compound & symmetry & case & method & remark & energy of dissociatively adsorbed H₂O with adjacent fragments, using the r²SCAN functional [eV] \\
\hline
AlCuNi₂Pt₉Zn₃ & P4/mmm, #123 & (1 0 1) slab & r2SCAN meta-GGA & on the NiPt5ZnAl side of (101), O next to Al and Ni, H to Pt & -0.90 \\